With r2SCAN, we obtain for In2TiO2 (C2/m) a volume of 18 Å³/atom.